{"formula": "Ti5Si3C", "sg": "P63/mcm, #193", "xc": "DFT-r2SCAN", "calculated band gap [eV]": 0.0}
{"formula": "K2MnBr6", "sg": "Fm-3m", "xc": "r²SCAN+rVV10", "largest atomic moment [μB]": 3.15, "magnetisation [T]": 0.00, "lead of parallel spins over the best other order [meV per magnetic atom]": -7}